Simulation summary

| crystal | system | theory | remark | specific resistance added to the clean boundary's [fΩ m²] | specific resistance [fΩ m²] | mean electron reflection probability [%] | Landauer conductance per area [×10¹⁵ S/m²] |
|---|---|---|---|---|---|---|---|
| Zn-decorated Σ3 (111)[11̄0] STGB of BCC Mo | Mo-site substitution, solute areal density 5.82 nm⁻² | LAK + Landauer transport | the same calculation in r2SCAN missed its lab check on pure metals' clean boundaries; the solute changed the boundary's structure; the functionals differ widely on the added resistance; may not be converged; the boundary changed form in its last relaxation | 0.158 | 0.965 | 52.9 | 0.5479 |
| CsCl-type RuAl Σ3 (112)[11̄0] symmetric tilt boundary with interstitial O | solute coverage of 4.59 nm⁻² | PBEsol + Landauer transport | the same calculation in r2SCAN missed its lab check on pure metals' clean boundaries | 0.556 | 1.18 | 61.7 | 0.5238 |
| C at the (11-21)[1-100] symmetric tilt grain boundary in hcp Ru | interstitial, 2.39 solute atoms per nm² | LAK + Landauer transport | the same calculation in r2SCAN missed its lab check on pure metals' clean boundaries | 0.148 | 0.546 | 46.2 | 0.8457 |
| B at the Σ3(111)[11̄0] coherent twin boundary in fcc Cu | at interstitial sites, 3.01 atoms nm⁻² of solute | LAK + Landauer transport | the same calculation in r2SCAN missed its lab check on pure metals' clean boundaries; the solute hardly binds there; the solute's site lies off the boundary plane; may not be converged | 0.207 | 0.233 | 20.6 | 0.8848 |
| N at the grain boundary of a Σ7 (321)[1̄11] symmetric tilt bicrystal of fcc Rh | at interstitial sites, 3.7 atoms nm⁻² of solute | r²SCAN + Landauer transport | this method missed its lab check on pure metals' clean boundaries; may not be converged | 0.011 | 0.515 | 54.3 | 1.055 |
| Zn substituting for Al at the Σ3 (112)[1-10] symmetric tilt grain boundary in CsCl-type NiAl | 4.98 solute atoms per nm² | LAK + Landauer transport | the same calculation in r2SCAN missed its lab check on pure metals' clean boundaries; may not be converged | 0.052 | 0.358 | 27.3 | 0.7611 |